{"formula": "tetragonal Fe2SiO3Se", "sg": "No. 139", "xc": "r2SCAN+rVV10", "volume [Å³ per atom]": 17}
{"formula": "trigonal Cr2Ge", "sg": "No. 157", "xc": "DFT (r2SCAN)", "energy of formation [eV per atom]": 0.0}
{"formula": "orthorhombic BaMnO2", "sg": "No. 74", "xc": "DFT (r2SCAN)", "calculated band gap [eV]": 1.0}
{"formula": "orthorhombic TaVGe2", "sg": "No. 58", "xc": "DFT (r2SCAN)", "net moment [μB per atom]": 0.1}
{"formula": "tetragonal Sc2Ge", "sg": "No. 139", "xc": "DFT (r2SCAN)", "net moment [μB per atom]": 0.1}
{"formula": "tetragonal TaV2In", "sg": "No. 123", "xc": "DFT (r2SCAN)", "energy of formation [eV per atom]": -0.1}
{"formula": "monoclinic ZrNbAl", "sg": "No. 10", "xc": "DFT (r2SCAN)", "volume [Å³ per atom]": 19}
{"formula": "monoclinic In2HfO5", "sg": "No. 15", "xc": "DFT (r2SCAN)", "volume [Å³ per atom]": 13}
{"formula": "triclinic K8MnGa4Al3O16(OH)4", "sg": "No. 1", "xc": "hybrid DFT (HSE06)", "calculated least direct gap [eV]": 1.76, "calculated band gap with spin-orbit coupling [eV]": 1.76}
{"formula": "tetragonal KLi2BaNb2As4", "sg": "No. 115", "xc": "DFT (r2SCAN)", "remark": "the magnetic order is undecided", "largest atomic moment [μB]": 0.72, "magnetisation [T]": 0.11, "size of the spin polarisation at Fermi level [%]": 18, "lead of parallel spins over the best other order [meV per magnetic atom]": 2}
{"formula": "orthorhombic Be2AlPN4", "sg": "No. 31", "xc": "r2SCAN+rVV10", "density [g/cm³]": 3.28, "cohesive energy [eV/atom]": 5.64}
{"formula": "ZrS2", "sg": "Fd-3m", "xc": "r2SCAN+rVV10", "volume [Å³ per atom]": 23}
{"formula": "LiBa4MnWTeO12", "sg": "P3m1", "xc": "r2SCAN+U", "density [g/cm³]": 6.69, "energy above competing phases [meV/atom]": 1}
{"formula": "LaYCo2C2", "sg": "P-4m2", "xc": "DFT (r2SCAN)", "volume [Å³ per atom]": 16}
{"formula": "(100) orthorhombic BeScON surface", "sg": "No. 29", "xc": "DFT (r2SCAN)", "ionization potential [eV]": 4.9}
{"formula": "La3MoS6", "sg": "P2/m", "xc": "r2SCAN+rVV10", "largest atomic moment [μB]": 1.79, "magnetisation [T]": 0.00, "lead of parallel spins over the best other order [meV per magnetic atom]": -35}
{"formula": "monoclinic Ba2SiTe4", "sg": "No. 11", "xc": "DFT (r2SCAN)", "volume [Å³ per atom]": 38}
{"formula": "trigonal Mg5CBi2", "sg": "No. 164", "xc": "r2SCAN+rVV10", "net moment [μB per atom]": 0.0}
{"formula": "triclinic Sn7Ge3", "sg": "No. 2", "xc": "DFT (r2SCAN)", "density [g/cm³]": 5.56, "energy above competing phases [meV/atom]": 29, "cohesive energy [eV/atom]": 3.42, "states at Fermi level [per eV per atom]": 0.01}
{"formula": "BiSnCl5", "sg": "C2", "xc": "r2SCAN+rVV10", "volume [Å³ per atom]": 26}
{"formula": "(01-12) rhombohedral ScTi4Mn2 surface", "sg": "No. 166", "xc": "DFT (r2SCAN)", "surface energy [J/m²]": 1.8}
{"formula": "(210) orthorhombic PrZn3 surface", "sg": "No. 62", "xc": "DFT (r2SCAN)", "surface energy [J/m²]": 1.1}
{"formula": "orthorhombic Ti4CN2", "sg": "No. 62", "case": "spin-unpolarized", "xc": "r2SCAN+rVV10", "energy of formation [eV per atom]": -1.6}
{"formula": "monoclinic LaNiO2", "sg": "No. 12", "case": "double counting: following, bands: r2scan, kelvin: 600", "xc": "r2SCAN+DMFT at 600 K, paramagnetic", "paramagnet's largest lasting local moment along one axis by DMFT [μB]": 1.03, "largest instantaneous local moment along one axis by DMFT [μB]": 1.17}
{"formula": "rhombohedral TlMg2OsO6", "sg": "No. 148", "xc": "hybrid DFT (HSE06)", "energy of formation [eV per atom]": -1.5}
{"formula": "monoclinic Ni2Au2Se5", "sg": "No. 14", "xc": "r2SCAN+rVV10", "remark": "the magnetic order is undecided", "net moment [μB per atom]": 0.0}
{"formula": "triclinic YGa3Ge", "sg": "No. 2", "xc": "DFT (r2SCAN)", "density [g/cm³]": 6.24, "energy above competing phases [meV/atom]": 7, "cohesive energy [eV/atom]": 3.77, "states at Fermi level [per eV per atom]": 0.19}
{"formula": "tetragonal Mg3TaO5", "sg": "No. 119", "xc": "DFT (r2SCAN)", "volume [Å³ per atom]": 12}
{"formula": "monoclinic Ni2InAlO5", "sg": "No. 12", "xc": "r2SCAN+U", "largest atomic moment [μB]": 1.68, "magnetisation [T]": 0.00, "lead of parallel spins over the best other order [meV per magnetic atom]": -68}
{"formula": "rhombohedral Bi2Te3", "sg": "R-3m", "xc": "r2SCAN+rVV10, quasi-harmonic to first order", "mean linear thermal expansion at 300 K by r2SCAN [10⁻⁶/K]": 13.2, "mean linear thermal expansion from 300 to 1000 K by r2SCAN [10⁻⁶/K]": 13.3, "mean Grüneisen parameter at 300 K by r2SCAN": 0.92, "thermal pressure coefficient at 300 K by r2SCAN [MPa/K]": 1.07, "lab value": "linear thermal expansion coefficient = 16 10⁻⁶/K (tetradymite, 300 K), Grüneisen parameter = 1.5"}
{"formula": "orthorhombic Ni3InP5", "sg": "No. 31", "xc": "r2SCAN+rVV10", "density [g/cm³]": 5.57, "energy above competing phases [meV/atom]": 78, "cohesive energy [eV/atom]": 4.27, "states at Fermi level [per eV per atom]": 0.24}
{"formula": "tetragonal BaCuZnGe2", "sg": "No. 119", "xc": "r2SCAN+rVV10", "volume [Å³ per atom]": 20}